compound	symmetry	case	method	result
Hf3PtN	Cmcm	-	r2SCAN meta-GGA	magnetization M 0.00 Bohr magnetons per atom
Zr2Lu2O7	No. 12	-	r2SCAN, without spin-orbit coupling, over all directions	electron band mass 0.51 m₀
Pd2KSe3	No. 166	-	r2SCAN meta-GGA	modulus of rigidity (G) 13 GPa; elastic modulus (E) 33 GPa
Ba3Cu4As4	C2/m	(601) surface	r2SCAN meta-GGA	electron work function 3.20 eV